Simulation summary

With LDA + Landauer transport, we obtain for Ni at the Σ3 (112)[1-10] symmetric tilt grain boundary in fcc Rh (substituting for Rh, 5.65 solute atoms per nm²) (remark: the same calculation in r2SCAN missed its lab check on pure metals' clean boundaries; the functionals differ widely on the added resistance; what a magnetic solute adds depends strongly on the functional; the functionals differ on the solute's moment; may not be converged; its magnetic state is unsure) a specific resistance of the spin-up channel of 0.740 fΩ m² and a RA_↓ of 0.740 fΩ m².